First-principles data

compound, case, functional, remark, result
clean (11-20) GaN, "reaction GeH4(g) → GeH3* + H* (dissociative adsorption; GeH3 goes to the Ga atom and H to the N atom) at two bonded surface atoms (bare Ga and bare N), calculated in a cell of 1.14 square nanometers", r2SCAN+rVV10, -, "change in the cell's outward dipole (with the products adsorbed, from the surface before the step) -0.07 e Å"
hydrogen-terminated (001) surface of InP with 2×2 periodicity, "reaction Si2H6(g) + H* → SiH3* + SiH4(g) (exchange with a surface group; the molecule's Si atom bonds to the surface group's H atom, and the rest of the molecule stays on the surface) at a surface P atom, one H on each dimer, 1.39 nm² cell", r2SCAN+rVV10, -, "outward dipole moment of the cell at the transition state relative to the unreacted surface -0.17 e Å; Hirshfeld atomic charge q of the P reaction center at the transition state -0.08 e; Hirshfeld atomic charge q of the H reaction center at the transition state -0.04 e; outward dipole of the supercell after the reaction and removal of any gaseous by-product, minus that of the pre-reaction surface 0.05 e Å"
"Si(111), with one OH on each top Si atom", "etch step (*Si)3Si(OH) + HCl(g) → (*Si)3SiCl + H2O(g) (HCl replacing OH), 1.15 nm² cell", r2SCAN+rVV10, the saddle covers only a later part of the step, outward dipole moment of the cell at the TS relative to the unreacted surface -0.10 e Å; Hirshfeld atomic charge q(Si) of the reacting atom at the TS 0.15 e; Hirshfeld atomic charge q(O) of the reacting atom at the TS -0.17 e; Hirshfeld atomic charge q(Cl) of the reacting atom at the TS -0.17 e; Hirshfeld atomic charge q(H) of the reacting atom at the TS 0.16 e
a-SiO2 with a surface fluorine concentration of 4.1 at./nm², "etch step (*O)2SiF2 + HF(g) + NH3(g) → (*O)SiF3 + *OH + NH3(g) (HF breaking the Si-O back bond, with NH3 as the proton's relay), Si center, neighbors before reaction F (1.56 Å), F (1.58 Å), O (1.60 Å) and O (1.61 Å), scission of the 1.61 Å bond, 1.45 nm² cell", r2SCAN+rVV10, "one patch of a glass that a learned potential made; one site of one small amorphous model; the surface is metastable, as it has a lower form", "Δμ⊥ per cell (outward positive, post-step minus pre-step surface, any gas product gone) 0.09 e Å"
"2×1-reconstructed, hydrogen-passivated silicon (001) surface under −1.5% epitaxial strain", "neutral Sb atom on Si's site, calculated in a cell of 2.29 square nanometers", r2SCAN+rVV10, "a state is metallic, and so sensitive to the k-mesh", "change in the cell's outward dipole (with Sb in the top atomic layer, from the slab with Sb in the ninth atomic layer) 0.71 e Å; change in the cell's outward dipole (with Sb in the third atomic layer (between the dimer rows), from the slab with Sb in the ninth atomic layer) 0.44 e Å; change in the cell's outward dipole (with Sb in the third atomic layer (under a dimer row), from the slab with Sb in the ninth atomic layer) 0.44 e Å; change in the cell's outward dipole (with Sb in the fourth atomic layer (between the dimer rows), from the slab with Sb in the ninth atomic layer) 0.43 e Å; change in the cell's outward dipole (with Sb in the fourth atomic layer (under a dimer row), from the slab with Sb in the ninth atomic layer) 0.40 e Å; change in the cell's outward dipole (with Sb in the sixth atomic layer, from the slab with Sb in the ninth atomic layer) 0.23 e Å"
β-Si3N4(10-10) with NH2 and NH coverages of 4.5 and 4.5 nm⁻², "etch step (*N)3Si(NH2) + HCl(g) → (*N)3SiCl + NH3(g) (HCl replacing NH2), computational cell spanning 1.32 nm² in the surface plane", r2SCAN+rVV10, -, "Δμ⊥ per cell (outward positive, post-step minus pre-step surface, any gas product gone) -0.24 e Å"
"AlN(10-10), with one OH on each top Al and one H on each top N", "etch step *Al + *OH + HBr(g) → *Al-Br + H2O(g) (HBr turning OH into H2O), 0.93 nm² cell", r2SCAN+rVV10, "the saddle covers only a later part of the step; the surface is metastable, as it has a lower form", outward dipole moment of the cell at the TS relative to the unreacted surface -0.06 e Å
"Si0.5Ge0.5(100)-(2×1), with one H on each dimer atom", "etch step F2(g) → F (on a further Si) + F (on the site's own Si), with the surface's Ge-Si (the named bond) parted (the first reaction of F2 near the Si-Ge back bond of (*Ge)2(*GeH)SiH), at a site with one Ge that starts bonded to Si at 2.39, Si at 2.40, Si at 2.44 and Ge at 2.45 Å, 1.22 nm² cell", r2SCAN+rVV10, one random arrangement of the alloy, change in outward dipole moment per cell from the initial surface to the adsorbed products -0.17 e Å
"Ge(100)-(2×1), with one H on each dimer atom", "etch step (*Ge)2(*GeH)GeF + HF(g) + HF(g) → (*Ge)2GeF2 + *GeH2 + HF(g) (HF breaking the Ge-Ge dimer bond, with a second HF as the proton's relay), 1.28 nm² cell", r2SCAN+rVV10, -, "outward dipole moment of the cell at the TS relative to the unreacted surface 0.13 e Å; Δμ⊥ per cell (outward positive, post-step minus pre-step surface, any gas product gone) -0.03 e Å"
clean (10-10) face of ZnO in the wurtzite structure, "etch step CH2F2(g) → CH2F (on 1 O and 1 Zn) + F (on 1 Zn) (CH2F2 breaking its C-F bond), computational cell spanning 1.34 nm² in the surface plane", r2SCAN+rVV10, -, change in outward dipole moment per cell from the initial surface to the adsorbed products -0.22 e Å
H-covered Si(001)-2×1, "neutral N atom on Si's site, 2.36 nm² cell", r2SCAN+rVV10, includes a rearrangement of the surface; the dopant has lost some of that site's bonds, "change in the cell's outward dipole (with N in the second atomic layer, from the slab with N in the ninth atomic layer) 0.03 e Å"
"clean Si(001)-2×1, strained by −1.5% in its plane", "neutral C atom on Si's site, calculated in a cell of 2.29 square nanometers", r2SCAN+rVV10, -, "change in the cell's outward dipole (with C in the sixth atomic layer, from the slab with C in the ninth atomic layer) 0.00 e Å"